First-principles data

compound & system & functional & remark & result \\
\hline
chlorinated monoclinic HfO2(-111), with 2.3 terminal Cl and 6.9 bridging Cl per nm² & reaction Ru(dmbd)(CO)3 → Ru(dmbd)(CO)2* + CO (Ru(dmbd)(CO)3 = tricarbonyl(2,3-dimethylbutadiene)ruthenium), 1.31 nm² cell & r2SCAN+rVV10 & not checked against measurements; includes the strain of a crowded layer & reaction energy from the separated reactants to the adsorbed products 0.83 eV; ΔE$_{rxn}$ (separated reactants → separated products) 1.02 eV; energy required to desorb the gaseous product 0.19 eV \\
clean Cu(111) surface & reaction TiBr4 → TiBr3* + Br* at a full inhibitor layer of butanethiol (bound by BuSH → C4H9S* + ½ H2; 6.1 per nm²), 1.48 nm² cell & r2SCAN+rVV10 & not checked against measurements; a product has no bond to the surface, and might desorb; includes a rearrangement of the surface; the inhibitors move aside, over an unknown barrier & reaction energy from the separated reactants to the adsorbed products -0.51 eV \\
bare Ru(0001) & reaction RuO4 → RuO4* (between the inhibitors) at a full inhibitor layer of butanoic acid (bound by nPrCOOH → C4H7O2* + ½ H2; 6.3 per nm²), 1.57 nm² cell & rev-vdW-DF2//r2SCAN+rVV10 & not checked against measurements; the inhibitors move aside, over an unknown barrier & reaction energy from the separated reactants to the adsorbed products -2.55 eV \\
amorphous SiO$_{2}$ surface with an OH density of 4.1 nm⁻² & reaction O-H* + RuO4 → O-RuO3(OH)* at a full inhibitor layer of (dimethylamino)dimethyl(octyl)silane (bound by SiMe2(nOct)(NMe2) + H* → SiC10H23* + C2H7N; 2.8 per nm²), 1.45 nm² cell & r2SCAN+rVV10 & not checked against measurements; one patch of a glass that a learned potential made; the slab has a lower form & reaction energy from the separated reactants to the adsorbed products 1.03 eV \\